DFT results

According to HSE06, the point defect B(C) in BeCN₂ (I-4m2, no. 119) (substitution level 1/9) has a computed largest gap near E_F of 4.744 eV and a computed energy of the lowest unoccupied state relative to the highest occupied state of 0.000 eV.
At the vdW-DF level, the point defect Mg(Ni) in 2H-barium nickelate (P6₃/mmc, no. 194) (substitution level 1/6) (remark: doubtful: it includes the strain energy of another functional's geometry) shows an energy of substitution of -1.31 eV.
At the r²SCAN level, the Fe₂Pt₃Ni (110) surface (P4/mmm, no. 123) (thickness t = 7.6 Å) shows a net magnetization of 1.45 μB/atom.
At the HSE06 level, Mn₄Al₃Zn (I4/mmm, no. 139) (remark: doubtful) shows a cell volume per atom of 15.6 Å³/atom.
According to WC, the (100) surface of BaAuBiSe3 (P21/m) (8.4 Å film) (remark: doubtful: it includes the strain energy of another functional's geometry) has a surface energy σ of 0.45 J m⁻².
According to r²SCAN+SOC, the neutral point defect Sc(Zn) in ScZrZn₂ (P4/mmm, no. 123) (32-atom supercell, elemental reference states) (remark: doubtful: it includes the strain energy of another functional's geometry) has an E_f of 1.59 eV.
According to GGA-PBEsol, a neutral Ga-on-Al antisite (site 2 of 2) in Ir5GaAl4 (P4/mmm) (40-atom cell, from the pure elements) has an E_f of 1.10 eV.
According to vdW-DF2, Ag₃Br₂Cl₂ (P-1, no. 2) has an E_f of -0.70 eV/atom.
At the HISS level, a (100) film of W2RuNi (about 8 Å thick ({110} on the underlying tetragonal axes), with Rh for the outermost Ni) shows a computed band gap of 0.00 eV.
According to mBEEF, the point defect Bi(In) (site 1 of 6) in AgIn₆Au₅Sn₃ (P1, no. 1) (substitution level 1/12) has an electronic DOS in a window of about ±0.4 eV centered on the Fermi energy of 0.336 states/eV per atom.
At the r²SCAN level, the YbGa (110) surface (Pm-3m, no. 221) (thickness t = 7.5 Å) shows a surface energy σ of 0.92 J m⁻².
At the r²SCAN level, the point defect In(Ge) in LaMnGe (P4/nmm, no. 129) (substitution level 1/8) shows an energy of substitution of 1.01 eV.
According to SG4, the Ta₃Mo₃C₄ (110) surface (P4mm, no. 99) (thickness t = 6.6 Å) (remark: doubtful: it includes the strain energy of another functional's geometry) has a surface energy σ of 2.11 J m⁻².
According to HISS, the neutral point defect Ga(As) (site 2 of 4) in InGa₄NAs₄ (Cm, no. 8) (supercell of 30 atoms) has a computed largest gap near E_F of 0.585 eV and a computed energy of the lowest unoccupied state relative to the highest occupied state of 0.585 eV.
According to r²SCAN, CrWCo₁₀ (Cm, no. 8) (remark: doubtful) has a ρ_calc of 10.19 g/cm³, a mean nearest-neighbour distance of 2.443 Å, an a-axis length of 5.001 Å, a b of 8.170 Å, a c of 6.704 Å and a lattice angle β of the conventional cell of 101.0 degrees.
According to GGA-PBEsol, the point defect Ag(Cu) (site 1 of 2) in ordered CuGa₀.₇₅Al₀.₂₅O₂ (P2/m, no. 10) (substitution level 1/8) has an energy of substitution of 0.52 eV.